DFT results

PBEsol gives orthorhombic perovskite LaScO<sub>3</sub> an rms localisation radius of the self-trapped electron state of 1.8 angstrom and a largest atomic displacement in the electron polaron of 0.160 angstrom.